Calculations on a (310)-oriented orthorhombic I surface with r²SCAN+rVV10 (remark: perhaps lowered by a distortion) yield a surface energy per unit area of 0.14 J/m^2.
With r2SCAN meta-GGA, we obtain for a (211)-oriented Ba3O12Ta4 surface (space group Im-3m) a surface energy per unit area of 1.39 J/m^2.
Calculations on a (001)-oriented Al2Hf6Ni surface (space group Ama2) (no spin) with r2SCAN meta-GGA yield a surface energy per unit area of 2.05 J/m^2.
With r²SCAN+rVV10, we obtain for the (001) surface of MgCoNi (space group Amm2) a surface energy per unit area of 1.85 J/m^2.
Calculations on a (0001)-oriented MgO4Ti2 surface (space group R3m) with r2SCAN meta-GGA yield a surface energy per unit area of 1.50 J/m^2.
With r2SCAN meta-GGA, we obtain for the (100) surface of Ti5O2 (space group C2/c) a surface energy per unit area of 2.08 J/m^2.
With r2SCAN meta-GGA, we obtain for the (0001) surface of V4AlC3 MAX phase (space group P63/mmc) a surface energy per unit area of 2.43 J/m^2.
Calculations on a (210)-oriented IK surface (space group Fm-3m) with r2SCAN meta-GGA yield a surface energy per unit area of 0.17 J/m^2. As measured, IK (Fm-3m) has a surface energy of 0.139 J/m² ((001) face, extrapolated to 0 K, cleavage or contact angle).
With r2SCAN meta-GGA, we obtain for the (110) surface of Co2GeP (space group P21/c) (no spin) a surface energy per unit area of 1.84 J/m^2.
With r2SCAN meta-GGA, we obtain for the (100) surface of CaLa2S4 (space group I-42d) (another cut) a surface energy per unit area of 0.74 J/m^2.
Calculations on a (110)-oriented AlGeLiS4 surface (space group I-4) with r2SCAN meta-GGA yield a surface energy per unit area of 0.64 J/m^2.
With r2SCAN meta-GGA, we obtain for a (0001)-oriented Co3Ge2Mn surface (space group P-3m1) a surface energy per unit area of 1.44 J/m^2.
With r2SCAN meta-GGA, we obtain for the (100) surface of Fe3Co4Ge (space group P4/mmm) a surface energy per unit area of 2.33 J/m^2.
With r2SCAN meta-GGA, we obtain for a (102)-oriented Al2CoMn surface (space group P4/mmm) a surface energy per unit area of 1.94 J/m^2.
With r2SCAN meta-GGA, we obtain for a (111)-oriented O3ScY surface (space group Ibca) a surface energy per unit area of 1.04 J/m^2.
Calculations on the (100) surface of TbZn (space group Pm-3m) with DFT (PBEsol) yield a surface energy per unit area of 1.37 J/m^2.